Computed values

1. Pr2Fe2O3Se2 (I4/mmm), -3% biaxial strain in the (001) plane: PBEsol (remark: doubtful) average DOS within approximately ±0.2 eV of the Fermi level 2.154 states/eV per atom, E_strained − E_unstrained 14.07 meV atom⁻¹
2. Sr2Au3AlSi4 (P-4m2): PBEsol average DOS within approximately ±0.2 eV of the Fermi level 0.284 states/eV per atom
3. Pt2Pd3Cu (P4/mmm), -0.8% uniaxial strain along [100]: PBEsol average DOS within approximately ±0.2 eV of the Fermi level 1.518 states/eV per atom, E_strained − E_unstrained 0.568 meV atom⁻¹, σ (uniaxial, tension positive) -1.695 GPa
4. Ag3Pd3Sn2 (R3m), +4.5% shear strain between [0001] and [1-100]: PBEsol average DOS within approximately ±0.2 eV of the Fermi level 0.323 states/eV per atom, E_strained − E_unstrained 2.525 meV atom⁻¹, shearing stress (τ) 1.064 GPa
5. germanium(IV) selenide (No. 166): r2SCAN-L average DOS within approximately ±0.2 eV of the Fermi level 0.307 states/eV per atom, average Fermi velocity 2.921 10⁵ m/s
6. Co-Ni-Cu compound CoNi4Cu3 (No. 10): PBEsol average DOS within approximately ±0.2 eV of the Fermi level 1.128 states/eV per atom, spin polarization ratio near the Fermi energy -59.66 %, largest local spin magnetic moment μ_spin 1.739 μ_B
7. PbHgZnTe3 (I4mm), at 4 GPa: OFR2 average DOS within approximately ±0.2 eV of the Fermi level 0.452 states/eV per atom
8. Ba2RuZnN (barium ruthenium zinc nitride) (No. 123): GAM average DOS within approximately ±0.2 eV of the Fermi level 0.618 states/eV per atom, isotropic shear modulus μ (Hill approximation) 25.56 GPa, Young's modulus (Voigt–Reuss–Hill average) 64.79 GPa, single-crystal elastic constant C11 80.43 GPa, single-crystal elastic constant C12 6.70 GPa, single-crystal elastic constant C13 21.56 GPa